{"formula": "Nb₃Pt(110) (Pm3̄n)/germanium dioxide (101̄1) (P3₁21)", "xc": "r2SCAN+rVV10 with HSE06 band edges", "remark": "this method failed a lab check: a barrier's change between two metals on one substrate", "barrier height ΦBn [eV]": 0.27, "barrier height ΦBp [eV]": 5.16}
{"formula": "cadmium sulfide (111)A (F4̄3m) grown on GST(0001) (P3̄m1)", "xc": "r2SCAN+rVV10 with HSE06 band edges", "VBM of CdS relative to Ge₂Sb₂Te₅ [eV]": -0.80, "CBM of CdS relative to Ge₂Sb₂Te₅ [eV]": 0.98}
{"formula": "a-Si₀.₆Zr₀.₄O₁.₇₁N₀.₁₉/gallium nitride interface", "xc": "r2SCAN with hybrid band edges", "remark": "a learned potential made the glass", "ΔEv (barrier for holes) [eV]": 0.953}
{"formula": "boron(101̄1) (R3̄m) grown on CuPN₂(100) (I4̄2d)", "xc": "r2SCAN+rVV10 with HSE06 band edges", "VBM of B relative to CuPN₂ [eV]": 1.27, "CBM of B relative to CuPN₂ [eV]": 0.03}
{"formula": "niobium monoxide–InAlAs₂(110) interface", "xc": "r2SCAN with HSE06 band edges", "remark": "this method failed its lab check", "barrier height ΦBn [eV]": 0.75, "barrier height ΦBp [eV]": 0.61}
{"formula": "strontium(111) on a divanadium carbide (111) (ζ-Fe2N structure) substrate", "xc": "r2SCAN+rVV10", "work of separation [J m-2]": 1.83, "Wad (capped at 2γ_metal) [J m-2]": 0.86, "Young–Dupré contact angle [°]": 0, "interface spacing [Å]": 1.63}
{"formula": "manganese bismuth (101̄0) (P6₃/mmc) on lanthanum phosphide (100) (Fm3̄m)", "xc": "r2SCAN+rVV10", "remark": "this method failed a lab check: work of separation", "work of separation [J m-2]": 0.65}
{"formula": "VIr₃–gallium nitride (0001) interface", "xc": "r2SCAN meta-GGA", "interface energy per unit area [J m-2]": 2.06}
{"formula": "F-43m ZnTe(110) on P63/mmc MoSe2(0001)", "xc": "r2SCAN+rVV10 with HSE06 band edges", "VBM of ZnTe relative to MoSe₂ [eV]": -0.04, "CBM of ZnTe relative to MoSe₂ [eV]": 0.60}
{"formula": "Mo₃Ge(100) (Pm3̄n)/calcium oxide (100) (Fm3̄m)", "xc": "r2SCAN+rVV10 with HSE06 band edges", "remark": "this method failed a lab check: a barrier's change between two metals on one substrate", "barrier height ΦBn [eV]": 1.72, "barrier height ΦBp [eV]": 3.59}
{"formula": "Cmc21 Al4CO4(010) on P63/mmc MoS2(0001)", "xc": "r2SCAN+rVV10 with HSE06 band edges", "VBM of Al₄CO₄ relative to MoS₂ [eV]": -2.78, "CBM of Al₄CO₄ relative to MoS₂ [eV]": 0.98}
{"formula": "I4/mmm ZrH2(101) on I4/mmm Ba4As2O(101)", "xc": "r2SCAN+rVV10", "minimum atom–atom distance between film and substrate [Å]": 2.54, "interfacial dipole shift [eV]": 2.25}
{"formula": "indium(001) (I4/mmm)/BaAu₂O₄(100) (I4₁/a)", "xc": "r2SCAN+rVV10 with HSE06 band edges", "remark": "this method failed a lab check: a barrier's change between two metals on one substrate", "barrier height ΦBn [eV]": 0.22, "barrier height ΦBp [eV]": 2.78}
{"formula": "Cmce CoGe2(201) on Immm Na2PtO2(001)", "xc": "r2SCAN+rVV10", "minimum atom–atom distance between film and substrate [Å]": 1.95, "interfacial dipole shift [eV]": 2.05}
{"formula": "ditantalum silicide (112) (I4/mcm) on gallium oxide (0001) (R3̄c)", "xc": "r2SCAN+rVV10", "remark": "this method failed a lab check: work of separation", "work of separation [J m-2]": 3.07}
{"formula": "scandium monosilicide (010) (Cmcm) on HgCdTe₂(100) (P4̄m2) [zincblende (110)]", "xc": "r2SCAN+rVV10", "minimum atom–atom distance between film and substrate [Å]": 2.58, "interfacial dipole shift [eV]": -1.98}
{"formula": "Pd₇Se₄(010) (P2₁2₁2) on carbon(100) (Fd3̄m)", "xc": "r2SCAN+rVV10", "minimum atom–atom distance between film and substrate [Å]": 1.94}
{"formula": "In₀.₅Al₀.₅As₀.₈₇₅P₀.₁₂₅/In₀.₉₃₇₅Ga₀.₀₆₂₅P heterojunction, coherently strained to (001)-oriented InP", "xc": "HSE06 with spin–orbit coupling", "CBM of In₀.₉₃₇₅Ga₀.₀₆₂₅P relative to In₀.₅Al₀.₅As₀.₈₇₅P₀.₁₂₅ [eV]": -0.269, "VBM of In₀.₅Al₀.₅As₀.₈₇₅P₀.₁₂₅ relative to In₀.₉₃₇₅Ga₀.₀₆₂₅P [eV]": 0.128, "calculated band gap of In₀.₅Al₀.₅As₀.₈₇₅P₀.₁₂₅ [eV]": 1.506, "calculated band gap of In₀.₉₃₇₅Ga₀.₀₆₂₅P [eV]": 1.365}
{"formula": "interfacial oxygen interstitial in the CoSi₂(001)/Si₀.₅Ge₀.₅(001) contact", "case": "0.81×10¹⁴ cm⁻²", "xc": "r2SCAN meta-GGA", "remark": "an idealized interface; this method failed its lab check", "Schottky barrier height change for electrons relative to the clean interface [eV]": 0.03}
{"formula": "Al₀.₂₅Ga₀.₇₅As₀.₅P₀.₅/In₀.₂₅Al₀.₇₅As heterojunction, coherently strained to (001)-oriented GaAs", "xc": "HSE06 with spin–orbit coupling", "CBM of In₀.₂₅Al₀.₇₅As relative to Al₀.₂₅Ga₀.₇₅As₀.₅P₀.₅ [eV]": -0.035, "VBM of Al₀.₂₅Ga₀.₇₅As₀.₅P₀.₅ relative to In₀.₂₅Al₀.₇₅As [eV]": 0.018, "calculated band gap of Al₀.₂₅Ga₀.₇₅As₀.₅P₀.₅ [eV]": 1.807, "calculated band gap of In₀.₂₅Al₀.₇₅As [eV]": 1.791}
{"formula": "carbon(0001) (P6₃/mmc) on platinum silicide (101) (Pnma)", "xc": "r2SCAN+rVV10", "work of separation [J m-2]": 0.46, "minimum atom–atom distance between film and substrate [Å]": 3.36, "interfacial contact potential [eV]": -1.13}
{"formula": "germanium/ZnSe₀.₈₇₅Te₀.₁₂₅ heterojunction, coherently strained to (110)-oriented GaAs", "xc": "HSE06 with spin–orbit coupling", "VBM of Ge relative to ZnSe₀.₈₇₅Te₀.₁₂₅ [eV]": 1.281, "calculated band gap of Ge [eV]": 0.711, "calculated band gap of ZnSe₀.₈₇₅Te₀.₁₂₅ [eV]": 2.082}
{"formula": "a-ZrO₂ covered by CdTa", "xc": "r2SCAN meta-GGA", "remark": "a learned potential made the glass", "work function of the metal surface exposed by separating the interface [eV]": 3.884, "work of separation W_sep without relaxation [J m-2]": 1.034}
{"formula": "Fddd TiGe2(111) on I-42d CuAlS2(101)", "xc": "r2SCAN+rVV10 with HSE06 band edges", "remark": "this method failed a lab check: a barrier's change between two metals on one substrate", "barrier height ΦBn [eV]": 1.62, "barrier height ΦBp [eV]": 1.52}
{"formula": "aluminum arsenide (110) (F4̄3m) on yttrium indium oxide (112̄0) (P6₃cm)", "xc": "r2SCAN+rVV10", "work of separation [J m-2]": 1.37, "minimum atom–atom distance between film and substrate [Å]": 1.76, "interfacial dipole shift [eV]": 1.14}
{"formula": "P21 HfZrO4(001) [ferroelectric hafnia (100)] on C2/c LuNbO4(010)", "xc": "r2SCAN+rVV10", "work of separation [J m-2]": 2.35, "minimum atom–atom distance between film and substrate [Å]": 2.25, "interfacial dipole shift [eV]": 0.23}
{"formula": "Ag(001) on BaSO4(001) (baryte structure)", "xc": "r2SCAN+rVV10", "remark": "this method failed a lab check: a work of adhesion's change between two substrates", "work of separation [J m-2]": 0.44, "Wad (capped at 2γ_metal) [J m-2]": 0.44, "Young–Dupré contact angle [°]": 131}
{"formula": "zinc selenide (110) (F4̄3m) grown on InGaP₂(100) (P4̄m2) [zincblende (110)]", "xc": "r2SCAN+rVV10", "remark": "not checked against measurements", "VBM of ZnSe relative to InGaP₂ [eV]": -0.48, "CBM of ZnSe relative to InGaP₂ [eV]": -0.08}
{"formula": "Pm-3m Ca3BiN(110) on F-43m BN(110)", "xc": "r2SCAN+rVV10 with HSE06 band edges", "VBM of Ca₃BiN relative to BN [eV]": 4.33, "CBM of Ca₃BiN relative to BN [eV]": -0.75}
{"formula": "Nb3Rh on CdS(0001)", "xc": "r2SCAN with HSE06 band edges", "remark": "this method failed its lab check", "barrier height ΦBn [eV]": -0.44, "barrier height ΦBp [eV]": 2.60}
{"formula": "Hf(0001) on MoN(10−11) (δ-MoN structure)", "xc": "r2SCAN+rVV10", "remark": "this method failed its lab check", "work of separation [J m-2]": 4.72, "Wad (capped at 2γ_metal) [J m-2]": 4.33, "Young–Dupré contact angle [°]": 0}
{"formula": "RbDyS₂(101̄4) (R3̄m) grown on Ag₂BaS₂(101̄1) (P3̄m1)", "xc": "r2SCAN+rVV10 with HSE06 band edges", "remark": "4f levels left out", "VBM of RbDyS₂ relative to Ag₂BaS₂ [eV]": -0.35, "CBM of RbDyS₂ relative to Ag₂BaS₂ [eV]": 0.80}